DFT results

| compound | system | theory | remark | result |
|---|---|---|---|---|
| vacuum-separated HfO₂ (110) slab containing 4 cation layers and constructed from the monoclinic structure (space group P21/c) | bare | one-shot HSE06 on r2SCAN+rVV10 orbitals and geometries | not checked against measurements; the k-mesh can miss a band edge | ionisation energy (mean of both faces) 6.98 eV; electron affinity averaged over both surfaces 1.58 eV; computed energy gap (counting any surface states) 5.40 eV |
| unsupported (110) nanosheet comprising 6 cationic layers of t-Hf₀.₅Zr₀.₅O₂ (P42/nmc) | indexed on a 3.6 × 3.6 × 5.2 Å cell, Hf and Zr in alternate planes, with 2 × (O added as a peroxide) on each face per 26 Å² cell | one-shot HSE06 on r2SCAN+rVV10 orbitals and geometries | not checked against measurements; it may have no barrier to the lower form; only metastable; the k-mesh can miss a band edge | ionisation energy (mean of both faces) 8.82 eV; electron affinity averaged over both surfaces 4.30 eV; computed energy gap (counting any surface states) 4.52 eV |
| vacuum-separated ZrO₂ (1̄11) slab containing 3 cation layers and constructed from the monoclinic structure (space group P21/c) | with 4 × (O replaced by 2 F) on each face per 44 Å² cell | r2SCAN+rVV10 | the same calculation in HSE06 missed its lab check; the k-mesh can miss a band edge | depth of the bulk valence band maximum below the average of the two surface vacuum levels 9.68 eV |